{"compound": "Mn11 O16 Zn1", "space_group": "C222", "method": "r2SCAN+U", "density of states effective mass for electrons [m_e]": 2.4, "electron effective density of states (Nc) at 300 K [per cm³]": 9.2e+19, "spacing of the two lowest conduction bands in the spin channel of the CBM [eV]": 0.05, "separation between the spin-up and spin-down conduction band minima [eV]": 0.00, "effective hole mass [m_e]": 3.5, "density of states effective mass of holes [m_e]": 5.0}
{"compound": "Sc3TiPt4", "space_group": "I4/mmm", "method": "DFT-r2SCAN", "position of the reflectivity dip [nm]": 460, "reflectivity at the dip [%]": 20}
{"compound": "Sr2Ga3", "space_group": "Fdd2", "method": "DFT-r2SCAN", "nearest-neighbour spacing d(Ga–Ga) [angstrom]": 2.68, "nearest-neighbour Sr–Ga distance [angstrom]": 3.22}
{"compound": "Co7 Ge3", "space_group": "C2/m", "method": "DFT-r2SCAN", "average Bader charge of Co [e]": -0.01, "average Bader charge of Ge [e]": 0.02}
{"compound": "Al5 Rh1", "space_group": "I4/mcm", "method": "DFT-r2SCAN", "nearest-neighbour Rh–Al distance [angstrom]": 2.42}
{"compound": "Cr1 Pt4 Rh4", "space_group": "I4/mmm", "method": "DFT-r2SCAN", "interband ε_2 at 0.5 eV": 177, "interband ε_2 at 0.75 eV": 90, "interband ε_2 at 1 eV": 65, "interband ε_2 at 1.25 eV": 48, "interband ε_2 at 1.5 eV": 39, "interband ε_2 at 2 eV": 30}
{"compound": "Ru1 Sn1 Y4", "space_group": "C2/c", "method": "DFT-r2SCAN", "Y 4d PDOS per atom integrated over occupied states": 2.0, "occupied Y 4d band center relative to the Fermi level [eV]": -1.64, "Ru 4d PDOS per atom integrated over occupied states": 7.5, "occupied Ru 4d band center relative to the Fermi level [eV]": -2.15, "Sn 5s PDOS per atom integrated over occupied states": 1.4, "occupied Sn 5s band center relative to the Fermi level [eV]": -7.49}
{"compound": "In1 Ru2 Zr1", "space_group": "P4/mmm", "method": "DFT-r2SCAN", "nearest-neighbour Ru–In distance [angstrom]": 2.79, "nearest-neighbour Ru–Zr distance [angstrom]": 2.79}
{"compound": "NaCaBeF5", "space_group": "C2/c", "method": "DFT-r2SCAN", "nearest-neighbour Be–F distance [angstrom]": 1.56, "nearest-neighbour Ca–F distance [angstrom]": 2.17, "nearest-neighbour Na–F distance [angstrom]": 2.17}
{"compound": "Cs2PbCl2F2", "space_group": "I4/mmm", "method": "r2SCAN + spin-orbit coupling", "spin splitting ΔE_VB [meV]": 0.00, "spin-splitting coefficient α_VB [eV Å]": 0.00, "conduction-band spin splitting [meV]": 0.00, "spin-splitting parameter α of the conduction band [eV Å]": 0.00}
{"compound": "Ba1 Ni1 Sc1 Se3", "space_group": "P-1", "method": "DFT-HSE06", "computed bandgap [eV]": 1.21}
{"compound": "Ag1 In3 La1 Pt2 Y2", "space_group": "Amm2", "method": "DFT-r2SCAN", "formation energy [eV per atom]": -0.92}
{"compound": "Cu2ZnGeTeS3", "space_group": "Cm", "method": "DFT-r2SCAN", "band-gap shift per unit pressure [meV/GPa]": 46.8, "computed hydrostatic deformation potential of the gap (dE_g/dlnV) [eV]": -3.42, "computed direct-gap volume deformation potential a_V [eV]": -3.42, "incompressibility K [GPa]": 73.0}
{"compound": "Ba1 Ga6 Mg2", "space_group": "Immm", "method": "DFT-r2SCAN", "CIELAB lightness L*": 83, "CIELAB a*": -2, "CIELAB yellow-blue coordinate b*": 1, "C*": 2}
{"compound": "Np1 Pd1 Rb1 Se3", "space_group": "P21/m", "method": "r2SCAN+rVV10", "magnitude of m_s(Np) with SOC [μ_B]": 2.95}
{"compound": "Cr1 Ta5", "space_group": "C2/m", "method": "r2SCAN + spin-orbit coupling", "magnetic anisotropy constant K [MJ/m³]": 0.27, "anisotropy energy E_ani [meV per magnetic atom]": 0.17}
{"compound": "Sn2O(CN2) (tin(II) oxide carbodiimide)", "space_group": "Pccn", "method": "DFT-r2SCAN", "Pugh ratio (K/G)": 1.32, "longitudinal sound velocity [km s⁻¹]": 3.31, "v_t [km s⁻¹]": 2.03, "mean acoustic wave velocity [km s⁻¹]": 2.25, "Debye characteristic temperature [K]": 260, "κ_min [W m-1 K-1]": 0.62}
{"compound": "La3 Si2 Zn2", "space_group": "C2/m", "method": "DFT-r2SCAN", "interband ε_2 at 0.5 eV": 52, "interband ε_2 at 0.75 eV": 31, "interband ε_2 at 1 eV": 22, "interband ε_2 at 1.25 eV": 22, "interband ε_2 at 1.5 eV": 22, "interband ε_2 at 2 eV": 19}
{"compound": "K3PrHo2Te6", "space_group": "C2/m", "method": "r2SCAN+rVV10", "formation energy [eV per atom]": -1.65}
{"compound": "CsLi2CeBr6", "space_group": "R-3", "method": "r2SCAN+U", "density of states effective mass for electrons [m_e]": 27, "electron effective density of states (Nc) at 300 K [per cm³]": 3.5e+21, "spacing of the two lowest conduction bands in the spin channel of the CBM [eV]": 0.00, "separation between the spin-up and spin-down conduction band minima [eV]": 0.84, "density of states effective mass of holes [m_e]": 22, "effective density of states at the valence band edge at 300 K [per cm³]": 2.5e+21}
{"compound": "Au2 Rb3 Sb2 Tl1", "space_group": "Pm", "method": "r2SCAN+rVV10", "atomic volume [Å^3/atom]": 34.5}
{"compound": "Ag3 Pt1 Zn4", "space_group": "P4/mmm", "method": "DFT-r2SCAN", "remark": "metallic, and in good metals electrons carry most of the heat", "Pugh ratio (K/G)": 3.57, "longitudinal sound velocity [km s⁻¹]": 3.93, "v_t [km s⁻¹]": 1.77, "mean acoustic wave velocity [km s⁻¹]": 2.00, "Debye characteristic temperature [K]": 240, "κ_min [W m-1 K-1]": 0.68}
{"compound": "Cs1 Li1 Na1 P1", "space_group": "R3m", "method": "r2SCAN+rVV10 shifted to the HSE06 gap", "computed offset of the absorption onset above the band gap [eV]": 0.08, "direct absorption onset at α = 10 μm⁻¹ [eV]": 2.15, "optical absorption coefficient for vertical transitions at a wavelength of 589 nm [per μm]": 7.9, "η_max of an ideal 0.5 μm thick solar cell (direct transitions only) [%]": 21.6}
{"compound": "Hf1 Sn1 Te3", "space_group": "Pnma", "method": "r2SCAN+rVV10", "energy spacing of the two uppermost valence bands [eV]": 0.00}